Task: estimate the r²SCAN+rVV10 result for the reaction B-N + HF → B-F + H-N of one molecule with one B-N bond in sp²-hybridized amorphous BN (at one 1.44 Å bond picked as typical, with the attacked B bonded to 3 N, and the leaving N to 3 B at angles of 104° and 120° to the bond, in the product) (remark: the glass is a bond-switching model; the molecule falls apart with no barrier).
Answer: Bader charge on B at the site of attack 2.32 e, partial charge (Bader) on the leaving N -1.89 e, Bader charge on the F atom of the molecule -0.88 e and Bader effective charge of the H atom that undergoes transfer 0.41 e

Task: estimate the r²SCAN+rVV10 result for the reaction B-N + HF → B-F + H-N of one molecule with one B-N bond in SiBCN (amorphous, 8 at% H, model formula Si28B24N54C8H10) (at one 1.45 Å bond picked for a low transition state and for a low product, with the attacked B bonded to 3 N, and the leaving N to 1 H and 2 B at angles of 104° and 118° to the bond, at the transition state) (remark: the glass is a bond-switching model; the highest of 2 saddles; the attacked bond doesn't fully break).
Answer: Bader charge on B at the site of attack 2.28 e, partial charge (Bader) on the leaving N -1.99 e, Bader charge on the F atom of the molecule -0.79 e and Bader effective charge of the H atom that undergoes transfer 0.71 e

Task: estimate the r²SCAN+rVV10 result for the reaction B-O + NH3 → B-NH2 + H-O of one molecule with one B-O bond in borophosphosilicate glass with three B and two P to 14 Si (modelled as Si28B6P4O75) (at one 1.36 Å bond picked as typical, with the attacked B bonded to 3 O, and the leaving O to 1 B and 1 Si at an angle of 127° to the bond, in the product) (remark: the glass is a bond-switching model).
Answer: Bader charge on B at the site of attack 2.38 e, partial charge (Bader) on the leaving O -1.48 e, Bader charge on the N atom of the molecule -1.61 e and Bader effective charge of the H atom that undergoes transfer 0.66 e

Task: estimate the r²SCAN+rVV10 result for the reaction B-O + NH3 → B-NH2 + H-O of one molecule with one B-O bond in borosilicate glass (Si30B8O72 model, Si:B = 15:4) (at one 1.36 Å bond picked as typical, with the attacked B bonded to 3 O, and the leaving O to 1 B and 1 Si at an angle of 145° to the bond, at the transition state) (remark: the glass is a bond-switching model).
Answer: Bader charge on B at the site of attack 2.40 e, partial charge (Bader) on the leaving O -1.51 e, Bader charge on the N atom of the molecule -1.58 e and Bader effective charge of the H atom that undergoes transfer 0.63 e